HSE06@PBE gives a (100)-cut slab of Mg5ZnO6 (magnesium zinc oxide) (about 13 Å thick, with tin in place of the outermost magnesium) a calculated electronic band gap of 2.4 eV.
r2SCAN+rVV10 predicts that SrPbHfTiO6 (Pmmm) has a calculated electronic band gap of 2.7 eV.
HSE06@PBE gives AgSO3F (silver fluorosulfate) (C2/m) a calculated electronic band gap of 4.6 eV.
LDA predicts that SnSi3 (tin silicide) (P21/m) has a calculated electronic band gap of 0.0 eV.
r²SCAN predicts that FeTaO4 (iron(III) tantalate) (Cmcm) has a calculated electronic band gap of 0.9 eV.
PBEsol gives a sheet of MoNbS4 a calculated electronic band gap of 0.0 eV.
HSE06@PBE predicts that the (111) facet of vacancy-ordered double perovskite cesium hexachloroplumbate(IV) (12.5 Å thick layer) has a calculated electronic band gap of 2.7 eV.
Experimentally, bulk SnSe (orthorhombic distorted rock salt) has a band gap of 0.9 eV (300 K, indirect). HSE06 gives the (001) facet of rocksalt tin selenide (Fm-3m) (14.9 Å thick layer) a calculated electronic band gap of 0.4 eV.